Computed values

With DFT (r2SCAN), we obtain for GeSi2Ti3Zr3 [P-62m] a resistivity times mean free path along worst axis of 52.7 ×10⁻¹⁶ Ω m².
With DFT (r2SCAN), we obtain for Pd2PrSi [Pnma] a resistivity times mean free path along worst axis of 57.7 ×10⁻¹⁶ Ω m².
With DFT (r2SCAN), we obtain for InS2Ti [R-3m] a resistivity times mean free path along worst axis of 42.7 ×10⁻¹⁶ Ω m².
With DFT (r2SCAN), we obtain for Ni2GeP [Pnma] a resistivity times mean free path along worst axis of 22.9 ×10⁻¹⁶ Ω m².
With DFT (r2SCAN), we obtain for Ir2La3Mg [Ibam] a resistivity times mean free path along worst axis of 38.6 ×10⁻¹⁶ Ω m².
With DFT (r2SCAN), we obtain for maucherite (As8Ni11) a resistivity times mean free path along worst axis of 70.8 ×10⁻¹⁶ Ω m².
Calculations on Mn2TaZr [P4/mmm] with DFT (r2SCAN) yield a resistivity times mean free path along worst axis of 10.0 ×10⁻¹⁶ Ω m² and a spin polarisation of current of -15 %.
With DFT (r2SCAN), we obtain for LaNiOs [Imma] a resistivity times mean free path along worst axis of 22.2 ×10⁻¹⁶ Ω m² and a spin polarisation of current of 1 %.
Calculations on In3Sc10Te3 [P-62m] with DFT (r2SCAN) yield a resistivity times mean free path along worst axis of 67.1 ×10⁻¹⁶ Ω m².
Calculations on NiPd4V [C2/m] with DFT (r2SCAN) yield a resistivity times mean free path along worst axis of 12.7 ×10⁻¹⁶ Ω m² and a spin polarisation of current of -25 %.
With DFT (r2SCAN), we obtain for ordered SrAg2Sb0.5As1.5 [P-4m2] a resistivity times mean free path along worst axis of 207 ×10⁻¹⁶ Ω m².
Calculations on Ba2Y3Se6 [C2/m] with r2SCAN+rVV10 yield a resistivity times mean free path along worst axis of 47.9 ×10⁻¹⁶ Ω m².
With DFT (r2SCAN), we obtain for CrOTe2Y [C2/m] a resistivity times mean free path along worst axis of 90.0 ×10⁻¹⁶ Ω m² and a spin polarisation of current of 60 %.
With DFT (r2SCAN), we obtain for Cu3Ag4 [I4mm] a resistivity times mean free path along worst axis of 9.72 ×10⁻¹⁶ Ω m².
With r2SCAN+rVV10, we obtain for BiSn2Zn [R3m] a resistivity times mean free path along worst axis of 15.5 ×10⁻¹⁶ Ω m².
Calculations on Ca2PtSi2 [C2/m] with DFT (r2SCAN) yield a resistivity times mean free path along worst axis of 55.6 ×10⁻¹⁶ Ω m².
Calculations on Mg7SrZn5 [Imm2] with DFT (r2SCAN) yield a resistivity times mean free path along worst axis of 18.3 ×10⁻¹⁶ Ω m².
With DFT (r2SCAN), we obtain for GeNi2Rh [Fmmm] a resistivity times mean free path along worst axis of 29.4 ×10⁻¹⁶ Ω m² and a spin polarisation of current of 9 %.
With DFT (r2SCAN), we obtain for Ga3NbPd12 [P4/mmm] a resistivity times mean free path along worst axis of 26.2 ×10⁻¹⁶ Ω m².
With DFT (r2SCAN), we obtain for Dy2Au2In [P4/mbm] a resistivity times mean free path along worst axis of 27.8 ×10⁻¹⁶ Ω m².
With DFT (r2SCAN), we obtain for Cu4Pt7Rh [P-3m1] a resistivity times mean free path along worst axis of 14.9 ×10⁻¹⁶ Ω m² and a spin polarisation of current of 6 %.
With DFT (r2SCAN), we obtain for CoPdPt3 [C2/m] a resistivity times mean free path along worst axis of 20.9 ×10⁻¹⁶ Ω m².
With r2SCAN+rVV10, we obtain for Mo4Se10Ta [P1] a resistivity times mean free path along worst axis of 95.2 ×10⁻¹⁶ Ω m².
Calculations on Bi3La2SnZn [P-4m2] with r2SCAN+rVV10 yield a resistivity times mean free path along worst axis of 52.2 ×10⁻¹⁶ Ω m².